{"compound": "Cd2BaCs2S4", "space_group": "C2/m, No. 12", "method": "PET-MAD-S 1.6 (machine-learned potential)", "formation energy [eV/atom]": -1.43}
{"compound": "C22H12Te4", "space_group": "P-1", "method": "vdW-DF2", "remark": "doubtful: it relaxed to a cell whose proportions differ from the given one's by over 8%", "formation energy [eV/atom]": 0.01}